Relaxed structures from a DFT study of these cases:
- a 2-atom Nb cluster on hydroxylated monoclinic HfO2(-111), with 2.3 terminal OH and 2.3 bridging OH per nm²
- a single Nb adatom on hydroxylated monoclinic HfO2(-111), with 2.3 terminal OH and 2.3 bridging OH per nm²
- a 3-atom Nb cluster on hydroxylated monoclinic HfO2(-111), with 2.3 terminal OH and 2.3 bridging OH per nm²
- a 4-atom Nb cluster on hydroxylated monoclinic HfO2(-111), with 2.3 terminal OH and 2.3 bridging OH per nm²
- a 5-atom Nb cluster on hydroxylated monoclinic HfO2(-111), with 2.3 terminal OH and 2.3 bridging OH per nm²
- a 6-atom Nb cluster on hydroxylated monoclinic HfO2(-111), with 2.3 terminal OH and 2.3 bridging OH per nm²

They can include metastable forms and reference structures, such as a clean host or a free molecule. Learned potentials proposed many of the starting structures, and made any amorphous part.

A slab (H12Hf36Nb6O78), relaxed in r2SCAN+rVV10 with the first 45 atoms held:
132
Lattice="11.8704 0 0 -4.9449 11.0328 0 0 0 29.8" pbc="T T F"
H 5.752 0.768 2.002
H 0.146 4.445 2.002
H 6.412 8.123 2.002
O 6.536 0.736 2.554
O 0.931 4.414 2.554
O 7.197 8.091 2.554
H 7.313 2.318 2.788
H 1.708 5.995 2.788
H -3.897 9.673 2.788
O 7.826 3.063 3.194
O 2.221 6.74 3.194
O -3.384 10.418 3.194
O 10.59 0.437 3.717
O 4.985 4.115 3.717
O -0.62 7.792 3.717
O 4.18 0.523 3.891
O -1.425 4.201 3.891
O 4.84 7.878 3.891
O 1.743 1.993 4.308
Hf 9.5 2.306 4.263
O 8.008 5.67 4.308
Hf 3.895 5.984 4.263
O 2.403 9.348 4.308
Hf -1.71 9.662 4.263
Hf 6.26 0.164 4.484
O 8.253 0.694 4.527
Hf 3.756 2.563 4.467
Hf 0.655 3.842 4.484
O 2.648 4.372 4.527
Hf -1.849 6.241 4.467
Hf 6.92 7.519 4.484
O -2.957 8.05 4.527
Hf 4.416 9.918 4.467
Hf 0.508 0.409 4.787
Hf 6.773 4.087 4.787
Hf 1.168 7.764 4.787
O 5.818 2.115 5.187
O 0.212 5.793 5.187
O 6.478 9.47 5.187
O -0.556 2.245 5.378
O 5.71 5.923 5.378
O 0.105 9.6 5.378
O 8.502 3.201 5.728
O 2.897 6.879 5.728
O -2.708 10.556 5.728
O 3.707 2.792 6.431
O -1.907 6.471 6.435
O 4.379 10.136 6.428
O 6.615 0.157 6.794
O 1.016 3.841 6.792
O 7.293 7.515 6.811
O 6.468 3.984 6.938
O 0.209 0.294 6.953
O 0.862 7.662 6.957
Hf 5.489 1.986 7.29
Hf -0.137 5.671 7.325
Hf 6.169 9.324 7.287
Hf -0.262 2.29 7.54
O -1.394 4.072 7.529
Hf 5.999 5.973 7.543
O 4.22 0.419 7.577
O 4.879 7.768 7.559
Hf 0.384 9.647 7.595
O 9.641 1.667 7.717
Hf 8.519 3.505 7.741
O 4.026 5.368 7.699
Hf 2.905 7.178 7.74
O -1.58 9.035 7.737
Hf -2.687 10.86 7.75
Hf 8.367 0.115 7.961
Hf 2.751 3.814 7.981
Hf -2.805 7.44 8.044
O 1.786 1.816 8.323
O 2.438 9.16 8.33
O 8.007 5.472 8.356
O 7.233 1.962 8.505
O 1.627 5.646 8.533
O -3.971 9.314 8.556
O 4.534 2.992 8.848
O -1.124 6.531 8.886
O 5.174 10.243 8.856
O -0.221 2.665 9.555
O 6.002 6.336 9.588
O 0.402 9.969 9.621
O 8.851 3.53 9.867
O 3.23 7.217 9.908
O -2.355 10.95 9.91
O 8.048 0.015 10.057
O 2.428 3.708 10.098
O -3.194 7.341 10.164
Hf 2.151 9.065 10.442
Hf 1.506 1.717 10.452
Hf 7.75 5.372 10.486
O 0.188 0.171 10.701
Hf 7.611 1.966 10.733
Hf -3.607 9.379 10.728
O 5.617 1.446 10.807
Hf 4.503 3.247 10.804
Hf 1.991 5.666 10.782
Hf 5.15 10.592 10.792
O 6.518 3.795 10.916
O 0.912 7.512 10.916
O 0.034 5.068 10.957
Hf -1.09 6.961 11.01
Hf -1.247 3.457 11.064
Hf 5.02 7.176 11.08
O 6.336 8.81 11.066
Hf -0.613 10.929 11.178
O -1.557 8.988 11.348
O 9.671 1.574 11.393
O 4.045 5.269 11.422
O 3.933 9.025 11.534
O 3.262 1.745 11.57
O 9.398 5.126 11.697
O 0.413 2.562 12.122
O 6.647 6.291 12.129
O 1.296 10.165 12.082
H 6.776 0.005 12.369
O 7.365 1.283 12.688
H 0.882 3.149 12.729
O -3.345 10.075 12.701
H 7.216 6.746 12.783
O 1.903 5.763 12.912
H 8.186 1.22 13.188
H -3.941 10.669 13.163
H 2.778 5.577 13.271
Nb -1.877 6.126 13.526
Nb -1.776 8.788 13.552
Nb 0.436 6.992 14.027
Nb 0.61 9.585 14.008
Nb -1.833 7.04 15.886
Nb -0.486 8.784 16.084

A slab (H12Hf36Nb6O78), relaxed in r2SCAN+rVV10 with the first 45 atoms held:
132
Lattice="11.8704 0 0 -4.9449 11.0328 0 0 0 29.8" pbc="T T F"
H 5.752 0.768 2.002
H 0.146 4.445 2.002
H 6.412 8.123 2.002
O 6.536 0.736 2.554
O 0.931 4.414 2.554
O 7.197 8.091 2.554
H 7.313 2.318 2.788
H 1.708 5.995 2.788
H -3.897 9.673 2.788
O 7.826 3.063 3.194
O 2.221 6.74 3.194
O -3.384 10.418 3.194
O 10.59 0.437 3.717
O 4.985 4.115 3.717
O -0.62 7.792 3.717
O 4.18 0.523 3.891
O -1.425 4.201 3.891
O 4.84 7.878 3.891
O 1.743 1.993 4.308
Hf 9.5 2.306 4.263
O 8.008 5.67 4.308
Hf 3.895 5.984 4.263
O 2.403 9.348 4.308
Hf -1.71 9.662 4.263
Hf 6.26 0.164 4.484
O 8.253 0.694 4.527
Hf 3.756 2.563 4.467
Hf 0.655 3.842 4.484
O 2.648 4.372 4.527
Hf -1.849 6.241 4.467
Hf 6.92 7.519 4.484
O -2.957 8.05 4.527
Hf 4.416 9.918 4.467
Hf 0.508 0.409 4.787
Hf 6.773 4.087 4.787
Hf 1.168 7.764 4.787
O 5.818 2.115 5.187
O 0.212 5.793 5.187
O 6.478 9.47 5.187
O -0.556 2.245 5.378
O 5.71 5.923 5.378
O 0.105 9.6 5.378
O 8.502 3.201 5.728
O 2.897 6.879 5.728
O -2.708 10.556 5.728
O 3.712 2.784 6.425
O -1.915 6.456 6.437
O 4.373 10.133 6.435
O 6.62 0.149 6.804
O 1.007 3.845 6.781
O 7.291 7.521 6.813
O 6.467 3.978 6.937
O 0.201 0.287 6.952
O 0.863 7.666 6.952
Hf 5.501 1.979 7.29
Hf -0.134 5.671 7.31
Hf 6.161 9.329 7.29
Hf -0.267 2.287 7.536
Hf 6 5.97 7.543
O 4.224 0.417 7.564
O -1.393 4.08 7.57
O 4.88 7.769 7.558
Hf 0.378 9.646 7.615
O 9.634 1.663 7.711
O 4.032 5.369 7.697
Hf 2.908 7.19 7.741
O -1.591 9.039 7.714
Hf -2.682 10.868 7.741
Hf 8.515 3.493 7.753
Hf 8.361 0.107 7.985
Hf 2.759 3.808 7.952
Hf -2.815 7.446 8.041
O 1.775 1.825 8.294
O 8.005 5.46 8.355
O 2.425 9.158 8.356
O 7.234 1.956 8.519
O 1.636 5.647 8.504
O -3.97 9.313 8.571
O 4.541 2.981 8.836
O -1.087 6.613 8.868
O 5.174 10.242 8.873
O -0.249 2.598 9.556
O 5.997 6.334 9.589
O 0.393 9.961 9.65
O 8.836 3.539 9.916
O 3.219 7.217 9.904
O -2.339 10.978 9.858
O 2.426 3.687 10.048
O -3.22 7.301 10.143
O 3.091 11.031 10.085
Hf 1.505 1.712 10.434
Hf 7.722 5.368 10.495
Hf 2.123 9.053 10.483
O 0.189 0.162 10.716
Hf 1.997 5.629 10.717
Hf -3.608 9.388 10.695
O 5.589 1.404 10.834
Hf 7.585 1.936 10.782
Hf 4.501 3.233 10.791
O 0.007 5.036 10.767
Hf 5.146 10.588 10.816
O 6.505 3.772 10.931
Hf -1.122 6.868 10.958
O 0.92 7.452 10.984
Hf -1.238 3.447 11.052
Hf 5.018 7.174 11.091
O 6.355 8.815 11.111
O -1.558 8.903 11.175
Hf -0.686 10.896 11.226
O 9.671 1.563 11.408
O 4.035 5.271 11.389
O 3.928 9.013 11.541
O 3.253 1.779 11.569
O 9.433 5.228 11.701
O 0.444 2.614 12.103
O 6.622 6.267 12.116
O 1.222 10.102 12.174
O -2.871 10.487 12.445
H 1.746 10.941 12.462
H 0.938 3.295 12.593
O 7.345 1.291 12.724
O 1.785 5.237 12.801
H 7.163 6.68 12.838
H 1.643 0.144 12.961
H 8.151 1.239 13.248
H 2.662 5.167 13.198
Nb -1.846 8.809 13.391
Nb 0.327 6.674 13.687
Nb -1.937 5.902 13.766
Nb 0.396 9.265 14.049
Nb -3.238 7.422 15.21
Nb -0.994 7.632 15.84

A slab (H12Hf36Nb6O78), relaxed in r2SCAN+rVV10 with the first 45 atoms held:
132
Lattice="11.8704 0 0 -4.9449 11.0328 0 0 0 29.8" pbc="T T F"
H 5.752 0.768 2.002
H 0.146 4.445 2.002
H 6.412 8.123 2.002
O 6.536 0.736 2.554
O 0.931 4.414 2.554
O 7.197 8.091 2.554
H 7.313 2.318 2.788
H 1.708 5.995 2.788
H -3.897 9.673 2.788
O 7.826 3.063 3.194
O 2.221 6.74 3.194
O -3.384 10.418 3.194
O 10.59 0.437 3.717
O 4.985 4.115 3.717
O -0.62 7.792 3.717
O 4.18 0.523 3.891
O -1.425 4.201 3.891
O 4.84 7.878 3.891
O 1.743 1.993 4.308
Hf 9.5 2.306 4.263
O 8.008 5.67 4.308
Hf 3.895 5.984 4.263
O 2.403 9.348 4.308
Hf -1.71 9.662 4.263
Hf 6.26 0.164 4.484
O 8.253 0.694 4.527
Hf 3.756 2.563 4.467
Hf 0.655 3.842 4.484
O 2.648 4.372 4.527
Hf -1.849 6.241 4.467
Hf 6.92 7.519 4.484
O -2.957 8.05 4.527
Hf 4.416 9.918 4.467
Hf 0.508 0.409 4.787
Hf 6.773 4.087 4.787
Hf 1.168 7.764 4.787
O 5.818 2.115 5.187
O 0.212 5.793 5.187
O 6.478 9.47 5.187
O -0.556 2.245 5.378
O 5.71 5.923 5.378
O 0.105 9.6 5.378
O 8.502 3.201 5.728
O 2.897 6.879 5.728
O -2.708 10.556 5.728
O 3.704 2.765 6.434
O -1.911 6.453 6.433
O 4.359 10.119 6.427
O 6.61 0.162 6.796
O 1.012 3.829 6.792
O 7.278 7.498 6.799
O 0.206 0.302 6.941
O 6.467 3.974 6.936
O 0.865 7.658 6.955
Hf 5.497 1.98 7.295
Hf -0.129 5.667 7.309
Hf 6.158 9.33 7.289
Hf 5.996 5.956 7.539
O 4.225 0.417 7.609
Hf -0.265 2.283 7.552
O -1.384 4.083 7.579
O 4.886 7.765 7.612
Hf 0.386 9.646 7.606
O 9.626 1.69 7.679
Hf 8.52 3.502 7.746
O 4.012 5.357 7.66
Hf 2.906 7.175 7.734
O -1.572 9.034 7.716
Hf -2.684 10.853 7.752
Hf 8.364 0.129 7.965
Hf 2.759 3.789 7.972
Hf -2.822 7.45 8.016
O 1.774 1.798 8.341
O 8.02 5.467 8.346
O 2.441 9.16 8.333
O 7.237 1.969 8.524
O 1.632 5.626 8.52
O -3.956 9.31 8.486
O 5.195 10.368 8.815
O 4.555 2.999 8.854
O -1.087 6.604 8.864
O -0.26 2.588 9.587
O 5.96 6.156 9.586
O 0.399 9.945 9.637
O 8.829 3.563 9.927
O 3.224 7.202 9.889
O -2.384 10.927 9.961
O 2.422 3.669 10.076
O -3.206 7.288 10.122
O 3.096 11.03 10.066
Hf 2.139 9.05 10.448
Hf 1.485 1.687 10.484
Hf 7.711 5.362 10.48
O 6.214 8.733 10.611
Hf 1.997 5.616 10.727
Hf -3.688 9.327 10.729
O 5.605 1.409 10.822
Hf 7.6 1.945 10.786
Hf 4.5 3.225 10.813
Hf 5.131 10.569 10.775
O 0.192 0.124 10.873
O 0.001 5.063 10.865
Hf -1.112 6.89 10.926
O 0.93 7.451 10.879
O 6.516 3.778 11.034
Hf 4.993 7.168 11.026
Hf -1.248 3.439 11.103
Hf -0.626 10.896 11.223
O -1.549 8.935 11.255
O 9.656 1.571 11.397
O 4.03 5.253 11.407
O 3.257 1.73 11.585
O 3.932 9.014 11.562
O 9.446 5.227 11.732
O 0.44 2.625 12.119
O 6.674 6.43 12.11
O 1.245 10.078 12.112
H 1.744 10.921 12.439
H 7.179 7.184 12.488
H 0.931 3.273 12.649
O 7.349 1.254 12.711
O -3.903 9.009 12.657
O 1.809 5.225 12.828
H 8.151 1.201 13.24
H 2.693 5.171 13.211
Nb -2.108 8.512 13.293
Nb -2.189 5.957 13.737
Nb 0.241 6.518 13.693
Nb 0.68 9 13.999
Nb -1.056 10.054 15.052
H -2.34 6.106 15.64
Nb -0.954 7.504 15.755

A slab (H12Hf36Nb6O78, net moment 2 μB), relaxed in r2SCAN+rVV10 with the first 45 atoms held:
132
Lattice="11.8704 0 0 -4.9449 11.0328 0 0 0 29.8" pbc="T T F"
H 5.752 0.768 2.002
H 0.146 4.445 2.002
H 6.412 8.123 2.002
O 6.536 0.736 2.554
O 0.931 4.414 2.554
O 7.197 8.091 2.554
H 7.313 2.318 2.788
H 1.708 5.995 2.788
H -3.897 9.673 2.788
O 7.826 3.063 3.194
O 2.221 6.74 3.194
O -3.384 10.418 3.194
O 10.59 0.437 3.717
O 4.985 4.115 3.717
O -0.62 7.792 3.717
O 4.18 0.523 3.891
O -1.425 4.201 3.891
O 4.84 7.878 3.891
O 1.743 1.993 4.308
Hf 9.5 2.306 4.263
O 8.008 5.67 4.308
Hf 3.895 5.984 4.263
O 2.403 9.348 4.308
Hf -1.71 9.662 4.263
Hf 6.26 0.164 4.484
O 8.253 0.694 4.527
Hf 3.756 2.563 4.467
Hf 0.655 3.842 4.484
O 2.648 4.372 4.527
Hf -1.849 6.241 4.467
Hf 6.92 7.519 4.484
O -2.957 8.05 4.527
Hf 4.416 9.918 4.467
Hf 0.508 0.409 4.787
Hf 6.773 4.087 4.787
Hf 1.168 7.764 4.787
O 5.818 2.115 5.187
O 0.212 5.793 5.187
O 6.478 9.47 5.187
O -0.556 2.245 5.378
O 5.71 5.923 5.378
O 0.105 9.6 5.378
O 8.502 3.201 5.728
O 2.897 6.879 5.728
O -2.708 10.556 5.728
O 3.7 2.782 6.439
O -1.906 6.448 6.425
O 4.363 10.12 6.43
O 6.608 0.161 6.79
O 1.019 3.837 6.807
O 7.276 7.504 6.801
O 0.212 0.298 6.942
O 6.465 3.971 6.942
O 0.858 7.657 6.952
Hf 5.486 1.988 7.289
Hf -0.11 5.662 7.312
Hf 6.148 9.323 7.288
Hf -0.268 2.285 7.541
O 4.221 0.412 7.605
O -1.383 4.077 7.577
Hf 5.992 5.956 7.58
O 4.89 7.766 7.627
Hf 0.39 9.638 7.586
O 9.629 1.677 7.681
Hf 8.516 3.494 7.738
O 4.016 5.364 7.682
O -1.586 9.029 7.714
Hf -2.684 10.848 7.733
Hf 2.899 7.177 7.757
Hf 8.359 0.12 7.963
Hf 2.751 3.828 8.018
Hf -2.832 7.434 7.988
O 1.785 1.799 8.333
O 8.039 5.457 8.334
O 2.439 9.17 8.324
O 7.235 1.957 8.526
O 1.632 5.659 8.547
O -3.979 9.309 8.523
O -1.114 6.583 8.836
O 5.208 10.352 8.834
O 4.542 2.989 8.853
O -0.258 2.564 9.577
O 5.987 6.142 9.617
O 0.391 9.928 9.62
O 8.838 3.526 9.915
O 3.227 7.256 9.905
O -2.399 10.9 9.916
O 2.413 3.683 10.118
O -3.214 7.295 10.103
O 3.113 11.019 10.069
Hf 1.514 1.698 10.428
Hf 7.707 5.326 10.483
Hf 2.177 9.068 10.48
Hf -3.687 9.314 10.689
O 5.611 1.376 10.792
Hf 7.6 1.923 10.796
Hf 4.499 3.181 10.81
O 0.006 5.039 10.807
O 0.756 7.558 10.832
O 6.227 8.773 10.771
Hf 5.164 10.61 10.789
O 0.232 0.136 10.925
Hf 1.958 5.728 10.924
Hf -1.193 6.841 10.875
O 6.535 3.721 11.035
Hf -1.267 3.463 11.06
Hf 4.96 7.173 11.135
Hf -0.625 10.878 11.123
O -1.657 8.92 11.33
O 4.129 5.158 11.358
O 9.668 1.581 11.452
O 3.253 1.667 11.568
O 9.485 5.208 11.722
O 3.953 9.153 11.713
O 6.785 6.367 12.047
O 0.419 2.586 12.147
O 1.183 10.105 12.113
H 1.692 10.912 12.51
O 7.322 1.224 12.722
H 1.458 3.742 12.695
H 0.206 1.882 12.77
O 1.923 4.616 12.769
O -3.861 9.131 12.787
H 6.832 6.172 12.99
Nb 0.649 8.109 13.047
H 7.248 8.609 13.067
H 8.096 1.18 13.289
Nb 3.124 7.842 13.373
Nb -1.9 8.481 13.409
Nb 3.852 5.681 13.467
Nb -1.5 6.207 13.689
Nb 1.158 5.931 14.208

A slab (H12Hf36Nb6O78), relaxed in r2SCAN+rVV10 with the first 45 atoms held:
132
Lattice="11.8704 0 0 -4.9449 11.0328 0 0 0 29.8" pbc="T T F"
H 5.752 0.768 2.002
H 0.146 4.445 2.002
H 6.412 8.123 2.002
O 6.536 0.736 2.554
O 0.931 4.414 2.554
O 7.197 8.091 2.554
H 7.313 2.318 2.788
H 1.708 5.995 2.788
H -3.897 9.673 2.788
O 7.826 3.063 3.194
O 2.221 6.74 3.194
O -3.384 10.418 3.194
O 10.59 0.437 3.717
O 4.985 4.115 3.717
O -0.62 7.792 3.717
O 4.18 0.523 3.891
O -1.425 4.201 3.891
O 4.84 7.878 3.891
O 1.743 1.993 4.308
Hf 9.5 2.306 4.263
O 8.008 5.67 4.308
Hf 3.895 5.984 4.263
O 2.403 9.348 4.308
Hf -1.71 9.662 4.263
Hf 6.26 0.164 4.484
O 8.253 0.694 4.527
Hf 3.756 2.563 4.467
Hf 0.655 3.842 4.484
O 2.648 4.372 4.527
Hf -1.849 6.241 4.467
Hf 6.92 7.519 4.484
O -2.957 8.05 4.527
Hf 4.416 9.918 4.467
Hf 0.508 0.409 4.787
Hf 6.773 4.087 4.787
Hf 1.168 7.764 4.787
O 5.818 2.115 5.187
O 0.212 5.793 5.187
O 6.478 9.47 5.187
O -0.556 2.245 5.378
O 5.71 5.923 5.378
O 0.105 9.6 5.378
O 8.502 3.201 5.728
O 2.897 6.879 5.728
O -2.708 10.556 5.728
O 3.701 2.799 6.433
O -1.904 6.471 6.441
O 4.389 10.146 6.425
O 6.614 0.161 6.771
O 1.014 3.847 6.805
O 7.296 7.51 6.809
O 6.466 3.987 6.938
O 0.208 0.294 6.955
O 0.858 7.65 6.951
Hf 5.479 1.992 7.286
Hf -0.131 5.672 7.337
Hf 6.173 9.319 7.292
Hf 5.989 5.978 7.538
Hf 0.387 9.643 7.527
O 4.21 0.419 7.566
Hf -0.258 2.3 7.559
O -1.393 4.078 7.555
O 4.874 7.769 7.556
O 9.648 1.673 7.709
Hf 8.52 3.495 7.748
O 4.018 5.364 7.69
Hf 2.898 7.152 7.747
O -1.577 9.032 7.718
Hf -2.703 10.85 7.746
Hf 8.372 0.13 7.939
Hf 2.742 3.818 8.012
Hf -2.803 7.447 8.048
O 1.775 1.807 8.33
O 2.457 9.162 8.274
O 8.005 5.472 8.351
O 7.229 1.956 8.483
O 1.617 5.642 8.574
O -3.972 9.296 8.56
O 4.537 3 8.853
O -1.105 6.553 8.908
O 5.198 10.27 8.86
O 0.436 9.996 9.535
O -0.23 2.669 9.593
O 5.977 6.331 9.589
O 8.819 3.494 9.892
O 3.249 7.243 9.904
O -2.364 10.908 9.89
O 8.052 0.019 10.028
O 2.437 3.686 10.112
O -3.187 7.344 10.179
Hf 7.673 5.345 10.431
Hf 2.217 9.102 10.361
Hf 1.498 1.709 10.471
O 5.612 1.425 10.744
O 0.253 0.103 10.835
Hf 7.594 1.941 10.756
Hf 4.473 3.23 10.812
O 0.895 7.588 10.842
Hf -3.585 9.325 10.802
Hf 5.184 10.59 10.801
Hf 2.045 5.676 10.936
O 6.493 3.779 10.953
Hf -1.129 6.883 11.037
Hf -0.59 10.887 11.001
Hf 4.977 7.182 11.112
O 6.324 8.779 11.066
Hf -1.267 3.396 11.169
O 0.048 5.101 11.197
O 9.667 1.545 11.413
O 4.101 5.268 11.398
O -1.52 9.038 11.404
O 3.931 9.086 11.532
O 3.279 1.665 11.563
O 9.383 5.177 11.557
O 0.424 2.477 12.1
O 6.67 6.296 12.137
O 1.165 10.074 12.06
H 1.673 10.861 12.464
H 1.04 3.062 12.605
H 7.234 6.917 12.629
O 7.308 1.265 12.68
O 1.957 4.416 12.791
O -3.44 9.234 12.926
Nb 0.992 8.033 13.048
H 8.081 1.245 13.251
H 2.703 4.607 13.37
Nb 0.208 5.532 13.486
H 7.647 9.289 13.48
Nb -2.397 5.524 13.598
Nb -1.621 8.012 13.552
Nb 0.49 7.491 15.476
Nb -1.244 6.143 15.795

A slab (H12Hf36Nb6O78), relaxed in r2SCAN+rVV10 with the first 45 atoms held:
132
Lattice="11.8704 0 0 -4.9449 11.0328 0 0 0 29.8" pbc="T T F"
H 5.752 0.768 2.002
H 0.146 4.445 2.002
H 6.412 8.123 2.002
O 6.536 0.736 2.554
O 0.931 4.414 2.554
O 7.197 8.091 2.554
H 7.313 2.318 2.788
H 1.708 5.995 2.788
H -3.897 9.673 2.788
O 7.826 3.063 3.194
O 2.221 6.74 3.194
O -3.384 10.418 3.194
O 10.59 0.437 3.717
O 4.985 4.115 3.717
O -0.62 7.792 3.717
O 4.18 0.523 3.891
O -1.425 4.201 3.891
O 4.84 7.878 3.891
O 1.743 1.993 4.308
Hf 9.5 2.306 4.263
O 8.008 5.67 4.308
Hf 3.895 5.984 4.263
O 2.403 9.348 4.308
Hf -1.71 9.662 4.263
Hf 6.26 0.164 4.484
O 8.253 0.694 4.527
Hf 3.756 2.563 4.467
Hf 0.655 3.842 4.484
O 2.648 4.372 4.527
Hf -1.849 6.241 4.467
Hf 6.92 7.519 4.484
O -2.957 8.05 4.527
Hf 4.416 9.918 4.467
Hf 0.508 0.409 4.787
Hf 6.773 4.087 4.787
Hf 1.168 7.764 4.787
O 5.818 2.115 5.187
O 0.212 5.793 5.187
O 6.478 9.47 5.187
O -0.556 2.245 5.378
O 5.71 5.923 5.378
O 0.105 9.6 5.378
O 8.502 3.201 5.728
O 2.897 6.879 5.728
O -2.708 10.556 5.728
O 3.729 2.79 6.425
O -1.905 6.476 6.434
O 4.36 10.146 6.441
O 6.635 0.154 6.805
O 1.008 3.838 6.771
O 7.279 7.522 6.806
O 0.199 0.295 6.95
O 0.861 7.665 6.936
O 6.473 3.972 6.956
Hf 5.513 1.964 7.293
Hf -0.127 5.669 7.286
Hf 6.134 9.35 7.337
Hf -0.273 2.288 7.526
Hf 0.384 9.656 7.534
O 4.213 0.415 7.555
O -1.395 4.097 7.572
Hf 6.008 5.977 7.564
O 4.873 7.756 7.562
O 9.635 1.677 7.715
Hf 8.506 3.492 7.748
O 4.042 5.352 7.709
Hf 2.915 7.17 7.747
O -1.587 9.042 7.689
Hf -2.707 10.828 7.746
Hf 2.767 3.807 7.939
Hf 8.407 0.094 8.046
Hf -2.865 7.496 8.014
O 1.798 1.805 8.275
O 8.042 5.483 8.333
O 2.402 9.149 8.347
O 1.623 5.634 8.485
O 7.24 1.936 8.556
O -3.988 9.319 8.571
O 4.538 2.919 8.859
O -1.061 6.685 8.853
O 5.161 10.237 8.905
O -0.224 2.637 9.535
O 6.032 6.335 9.598
O 0.381 10.012 9.582
O 8.84 3.546 9.893
O 3.2 7.177 9.896
O -2.355 10.914 9.906
O 2.445 3.695 10.028
O -3.165 7.361 10.115
O 3.075 11.014 10.181
Hf 1.557 1.747 10.361
Hf 2.074 9.027 10.423
Hf 7.758 5.38 10.474
O 0.007 5.103 10.74
O 0.241 0.229 10.839
Hf 7.622 1.953 10.819
Hf 4.526 3.233 10.801
Hf 1.989 5.617 10.762
Hf -1.134 6.9 10.811
O 6.52 3.769 10.853
Hf -3.559 9.349 10.949
O 5.662 1.403 11.039
Hf -1.252 3.529 10.998
O 0.894 7.459 11.008
Hf 5.147 10.562 11.035
Hf -0.632 10.866 11.098
Hf 4.994 7.075 11.181
O 6.316 8.773 11.188
O 9.694 1.686 11.407
O 4.058 5.22 11.408
O -1.499 8.937 11.418
O 3.271 1.736 11.533
O 3.784 8.864 11.544
O -2.327 5.339 11.562
O 0.503 2.714 12.06
O 6.687 6.15 12.101
O 1.025 9.95 12.159
H 1.011 3.5 12.466
H 7.303 6.726 12.614
O 1.7 4.938 12.684
H 0.719 9.21 12.699
O 8.22 8.079 12.795
O 7.756 1.801 12.927
Nb 0.349 0.666 13.048
H 2.473 4.918 13.256
H 6.946 1.637 13.42
H -2.917 8.285 13.385
Nb 6.467 9.197 13.479
Nb 9.603 0.654 13.55
Nb 3.86 9.218 13.581
Nb 11.713 0.118 15.47
Nb 5.025 9.809 15.785

A slab (H12Hf36Nb6O78), relaxed in r2SCAN+rVV10 with the first 45 atoms held:
132
Lattice="11.8704 0 0 -4.9449 11.0328 0 0 0 29.8" pbc="T T F"
H 5.752 0.768 2.002
H 0.146 4.445 2.002
H 6.412 8.123 2.002
O 6.536 0.736 2.554
O 0.931 4.414 2.554
O 7.197 8.091 2.554
H 7.313 2.318 2.788
H 1.708 5.995 2.788
H -3.897 9.673 2.788
O 7.826 3.063 3.194
O 2.221 6.74 3.194
O -3.384 10.418 3.194
O 10.59 0.437 3.717
O 4.985 4.115 3.717
O -0.62 7.792 3.717
O 4.18 0.523 3.891
O -1.425 4.201 3.891
O 4.84 7.878 3.891
O 1.743 1.993 4.308
Hf 9.5 2.306 4.263
O 8.008 5.67 4.308
Hf 3.895 5.984 4.263
O 2.403 9.348 4.308
Hf -1.71 9.662 4.263
Hf 6.26 0.164 4.484
O 8.253 0.694 4.527
Hf 3.756 2.563 4.467
Hf 0.655 3.842 4.484
O 2.648 4.372 4.527
Hf -1.849 6.241 4.467
Hf 6.92 7.519 4.484
O -2.957 8.05 4.527
Hf 4.416 9.918 4.467
Hf 0.508 0.409 4.787
Hf 6.773 4.087 4.787
Hf 1.168 7.764 4.787
O 5.818 2.115 5.187
O 0.212 5.793 5.187
O 6.478 9.47 5.187
O -0.556 2.245 5.378
O 5.71 5.923 5.378
O 0.105 9.6 5.378
O 8.502 3.201 5.728
O 2.897 6.879 5.728
O -2.708 10.556 5.728
O 3.704 2.766 6.434
O -1.91 6.454 6.433
O 4.36 10.12 6.427
O 6.611 0.161 6.794
O 1.012 3.829 6.792
O 7.279 7.497 6.8
O 0.206 0.302 6.94
O 6.467 3.974 6.934
O 0.866 7.658 6.954
Hf 5.496 1.98 7.295
Hf -0.129 5.667 7.311
Hf 6.159 9.328 7.291
Hf 5.995 5.955 7.539
O 4.225 0.417 7.607
Hf -0.266 2.282 7.552
O -1.385 4.082 7.577
O 4.886 7.765 7.609
Hf 0.386 9.646 7.603
O 9.626 1.688 7.681
Hf 8.52 3.501 7.745
O 4.012 5.356 7.66
Hf 2.905 7.175 7.736
O -1.572 9.033 7.717
Hf -2.685 10.852 7.751
Hf 8.364 0.128 7.964
Hf 2.759 3.791 7.971
Hf -2.823 7.452 8.016
O 1.774 1.797 8.342
O 8.018 5.465 8.347
O 2.44 9.159 8.335
O 7.236 1.968 8.524
O 1.632 5.626 8.52
O -3.957 9.311 8.484
O 5.194 10.363 8.815
O 4.554 3 8.853
O -1.089 6.601 8.864
O -0.26 2.59 9.587
O 5.96 6.159 9.585
O 0.398 9.947 9.633
O 8.829 3.558 9.923
O 3.227 7.199 9.888
O -2.381 10.924 9.959
O 2.423 3.669 10.075
O -3.207 7.292 10.121
O 3.098 11.03 10.064
Hf 1.485 1.685 10.484
Hf 7.712 5.358 10.477
Hf 2.14 9.049 10.452
O 6.216 8.732 10.62
Hf 1.999 5.613 10.729
Hf -3.684 9.324 10.736
O 5.605 1.409 10.816
Hf 7.602 1.942 10.781
Hf 4.502 3.224 10.812
Hf 5.134 10.568 10.775
O 0.192 0.123 10.867
O 0.003 5.062 10.872
Hf -1.111 6.895 10.927
O 0.931 7.451 10.873
O 6.517 3.776 11.032
Hf 4.993 7.166 11.026
Hf -1.248 3.439 11.104
Hf -0.623 10.894 11.212
O -1.544 8.936 11.263
O 9.656 1.571 11.4
O 4.033 5.251 11.408
O 3.259 1.728 11.582
O 3.93 9.015 11.561
O 9.442 5.225 11.723
O 0.441 2.62 12.119
O 6.674 6.425 12.111
O 1.237 10.076 12.112
H 1.739 10.923 12.439
H 7.182 7.175 12.494
H 0.931 3.268 12.65
O 7.344 1.237 12.704
O -3.893 9.026 12.663
O 1.815 5.215 12.827
H 8.146 1.177 13.232
H 2.698 5.164 13.212
Nb -2.106 8.5 13.306
Nb -2.201 5.944 13.728
Nb 0.237 6.498 13.683
Nb 0.674 8.981 13.999
Nb -1.045 10.005 15.103
H -2.344 6.076 15.632
Nb -0.94 7.457 15.756
